First-principles data

When the gas-phase dissociative ionization e⁻ + CFBr3 → CFBr2⁺ + Br + 2 e⁻ is calculated with CCSD(T)//ωB97X-D3(BJ), the 0 K thermochemical threshold energy is 10.51 eV.